Calculated properties

Crystal & Case & Theory & Remark & Result \\
\hline
bare Ru(0001) & reaction C3H7O* + H2O → iPrOH + OH* at a full inhibitor layer of isopropanol (bound by iPrOH → C3H7O* + ½ H2; 3.8 per nm²), 1.57 nm² cell & optB88-vdW//r2SCAN+rVV10 & r2SCAN+rVV10 missed its lab check on layers' densities and losses; a structure isn't fully relaxed & reaction energy with the products still adsorbed, referenced to the separated reactants -0.17 eV; ΔE$_{rxn}$ (separated reactants → separated products) 0.62 eV; desorption energy of the gaseous by-product 0.79 eV \\
a-SiO$_2$ (4.1 OH/nm²) & reaction O-H* + Ru(tmm)(CO)3 → O-Ru(CO)3(tmm·H)* (Ru(tmm)(CO)3 = tricarbonyl(trimethylenemethane)ruthenium) at a full inhibitor layer of (dimethylamino)dimethyl(3,3,3-trifluoropropyl)silane (bound by SiMe2(C2H4CF3)(NMe2) + H* → SiC5H10F3* + C2H7N; 2.1 per nm²), supercell area of 1.45 nm² & optB88-vdW//r2SCAN+rVV10 & not checked against measurements; one patch of a glass that a learned potential made; the slab has a lower form & reaction energy with the products still adsorbed, referenced to the separated reactants -0.17 eV \\
Co(0001) precovered with one monolayer of H in threefold fcc hollows & reaction Ru(tmm)(CO)3 → C7H5O3Ru* + H* (by C-H scission; Ru(tmm)(CO)3 = tricarbonyl(trimethylenemethane)ruthenium), supercell area of 0.84 nm² & optB88-vdW//r2SCAN+rVV10 & not checked against measurements & reaction energy with the products still adsorbed, referenced to the separated reactants 1.70 eV \\
amorphous Al2O3 with 7.2 F per nm² & reaction Ru(EtCp)2 → Ru(EtCp)* + EtCp* (Ru(EtCp)2 = bis(ethylcyclopentadienyl)ruthenium), 1.11 nm² cell & ωB97M-V//r2SCAN+rVV10 & not checked against measurements; one patch of a glass that a learned potential made; the slab has a lower form & reaction energy with the products still adsorbed, referenced to the separated reactants 1.73 eV \\
bare Ge(100) slab with buckled Ge–Ge dimers in p(2×2) periodicity & reaction PH2(tBu) → PH(tBu)* + H* (PH2(tBu) = (tert-butyl)phosphine), supercell area of 1.28 nm² & optB88-vdW//r2SCAN+rVV10 & not checked against measurements & reaction energy with the products still adsorbed, referenced to the separated reactants -1.45 eV \\
β-Si3N4(0001) with 6.0 OH and 6.0 NH per nm², carrying the product of O-H* + Ru(EtCp)(dmpd) → O-Ru(EtCp)* + Hdmpd & reaction Ru(EtCp)* + H2 → RuH* + EtCpH, supercell area of 1.50 nm² & optB88-vdW//r2SCAN+rVV10 & not checked against measurements; the reference surface relaxed to a lower form; the slab has a lower form & reaction energy with the products still adsorbed, referenced to the separated reactants 0.16 eV \\
bare W(110) slab & reaction SiH3(NSi2H6) → SiH3* + NSi2H6* at a full inhibitor layer of aniline (bound by aniline → C6H6N* + ½ H2; 2.7 per nm²), supercell area of 1.48 nm² & r2SCAN+rVV10 & not checked against measurements; other bonds change too & reaction energy with the products still adsorbed, referenced to the separated reactants -1.72 eV \\
bare Cu(111) slab & reaction [C6H12BO2]* + HfCl4 → Cl* + [C6H12BO2]HfCl3* at a full inhibitor layer of pinacolborane (bound by HBpin → BC6H12O2* + ½ H2; 2.7 per nm²), supercell area of 1.48 nm² & r2SCAN+rVV10 & not checked against measurements & reaction energy with the products still adsorbed, referenced to the separated reactants -0.05 eV \\